Simulation summary

amorphous InZnO_x (In/Zn = 2/1), O atom (bonded to 3 In and 1 Zn; 2.89 Å from the defect) at an O vacancy holding one H (charge -1; as H on metal; the missing O was bonded to 3 In; nearest metals In at 1.5 Å, In at 2.1 Å, In at 2.4 Å, Zn at 2.4 Å and In at 3.6 Å); DFT-r2SCAN (remark: such values missed their lab check; a learned potential made the glass; it may ionize in a larger cell; metals trap two of the electrons, and in HSE06 such forms are almost never as stable as charge +1; includes a lasting rearrangement of the glass); ¹⁷O quadrupolar coupling constant C_Q 2.86 MHz; asymmetry ηQ of the quadrupole coupling tensor 0.36
amorphous InGaZnO4 of low density (5.53 g/cm³), O atom (bonded to 2 In and 1 Ga; 2.61 Å from the defect) at interstitial H (charge -1; as a hydroxyl; nearest metals In at 2.5 Å, Ga at 2.5 Å, Ga at 2.6 Å, Zn at 2.6 Å and In at 3.1 Å); LAK on r2SCAN geometries (remark: such values missed their lab check; a learned potential made the glass; metals trap two of the electrons, and in HSE06 such forms are almost never as stable as charge +1; includes a lasting rearrangement of the glass); ¹⁷O quadrupolar coupling constant C_Q 4.64 MHz
HfCl2Br⁻(g) → HfClBr⁻(g) + Cl(g); ωB97M-V//ωB97X-D3(BJ) (remark: not checked against measurements); ΔE_diss(0 K) 5.10 eV
tantalum(III) nitride [#187], randomly distributed substitutional O on N sites, concentration 6% on the nitrogen sublattice, 2.9 per 100 sites overall; r2SCAN on PBEsol geometries; g(EF), electronic density of states per atom at the Fermi level 0.064 states/(eV atom)
gas-phase EI fragmentation GeCl(OH) + e⁻ → [Ge(OH)]⁺ + Cl + 2e⁻; B2GP-PLYP-D3(BJ)//ωB97X-D3(BJ) (remark: not checked against measurements); thermodynamic threshold energy at 0 K 11.07 eV
reaction Ir(acac)3* → Ir(CH3C(O)CC(CH3)O)(acac)2* + H* on Ir(111) precovered with 5.0 O per nm², 1.61 nm² cell, acac: acetylacetonate; optB88-vdW//rev-vdW-DF2 (remark: the same calculation in rev-vdW-DF2 missed its lab check on clean surfaces' barriers); energy barrier for the surface reaction from the adsorbed initial state 0.87 eV; transition-state energy relative to that on the clean surface, both referenced to the gas phase 0.71 eV
tungsten substituted for one silicon atom 2.6 Å beneath the silicon-terminated (011) surface of RhSi with the MnP-type structure, c > a > b cell setting; rev-vdW-DF2 (remark: this method missed its lab check on pure metals; a whole plane shifted sideways, so it may depend on the slab's size; reference state: a whole plane shifted sideways, so it may depend on the slab's size); E_seg (vs. equivalent site 4.2 Å deep, negative when this site is preferred) -0.53 eV
clean (0001) surface of ruthenium, (cyclopentadienyl)tris(dimethylamido)hafnium adsorbed on a full inhibitor layer of aniline (bound by aniline → C6H6N* + ½ H2; 1.9 per nm²), less one molecule per cell,, A = 1.57 nm², P = 10 Pa; transition-state theory on r2SCAN+rVV10 (remark: not checked against measurements; with estimated vibrations); log10(equilibrium coverage) of the molecularly adsorbed species at 250 °C, as a fraction of sites and with reactions neglected 0.0